GaPdSrBa (R3m) was studied in r2SCAN+rVV10, where its Ba 5p orbital occupancy per atom equals 6.0, its centroid of the occupied Ba 5p PDOS (EF = 0) equals -14.17 eV, its Pd 4d orbital occupancy per atom equals 9.5, its centroid of the occupied Pd 4d PDOS (EF = 0) equals -3.10 eV, its Ga 4s orbital occupancy per atom equals 1.6 and its centroid of the occupied Ga 4s PDOS (EF = 0) equals -6.10 eV. Within r²SCAN, Mn8VNb3 (P1) is found to have a Nb 4d orbital occupancy per atom of 4.5, a centroid of the occupied Nb 4d PDOS (EF = 0) of -1.95 eV, a V 3d orbital occupancy per atom of 3.8, a centroid of the occupied V 3d PDOS (EF = 0) of -1.42 eV, a Mn 3d orbital occupancy per atom of 5.7 and a centroid of the occupied Mn 3d PDOS (EF = 0) of -2.87 eV. Within r2SCAN+rVV10, C4H4CdN4O6 (P21/c) is found to have a Cd 4d orbital occupancy per atom of 10, an occupied Cd 4d band center relative to the valence band maximum of -6.42 eV, a C 2p orbital occupancy per atom of 2.8, an occupied C 2p band center relative to the valence band maximum of -5.41 eV, an O 2p orbital occupancy per atom of 4.5 and an occupied O 2p band center relative to the valence band maximum of -3.35 eV. PbRe2O8 (P31m) was studied in r²SCAN, where its O 2p orbital occupancy per atom equals 4.7 and its occupied O 2p band center relative to the valence band maximum equals -2.22 eV.